First-principles data

[PBEsol on rescaled r²SCAN geometries] cubic Ir (space group Fm-3m, #225), substrate-free layer, 0.68 nm thick, parallel to the (110) plane, 5-atomic-layer slab, ordered O adsorption on the top side at a coverage of 9.5 × 10¹⁴ atoms/cm², conduction along [001] at 300 K (remark: not checked against measurements; for the clean film: functionals differ widely on its moments): ballistic conductance normalized to the clean-film value in the same crystallographic direction = 0.490
[r2SCAN meta-GGA] cubic Mo (space group Im-3m, #229), substrate-free layer, 1.1 nm thick, parallel to the (100) plane, 7-atomic-layer slab, ordered F adsorption on the top side at a coverage of 10.1 × 10¹⁴ atoms/cm², conduction along [001] at 300 K (remark: not checked against measurements; its moments are unsure; a lower magnetic state may have been missed; for the clean film: magnetic here, unlike the bulk, perhaps spuriously; for the clean film: functionals differ widely on its moments): ballistic conductance normalized to the clean-film value in the same crystallographic direction = 1.05
[RPBE on rescaled r²SCAN geometries] cubic RuAl (space group Pm-3m, #221), substrate-free layer, 1.9 nm thick, parallel to the (110) plane, 9-atomic-layer slab, ordered H adsorption on the top side at a coverage of 7.9 × 10¹⁴ atoms/cm², conduction along [001] at 300 K (remark: not checked against measurements; a slightly lower magnetic state may exist; for the clean film: functionals differ widely on its moments): ballistic conductance normalized to the clean-film value in the same crystallographic direction = 0.939
[r2SCAN meta-GGA] NiSi (space group Pnma), free-standing 0.84 nm thick (001) film, 12 atomic layers, both faces Si-terminated and cut 0.59 Å above the next Ni layer, with 5.9 N atoms/nm² adsorbed in an ordered layer on the top face, 300 K, current along [010] (remark: not checked against measurements; for the clean film: a slightly lower magnetic state may exist): ballistic conductance normalized to the clean-film value in the same crystallographic direction = 1.06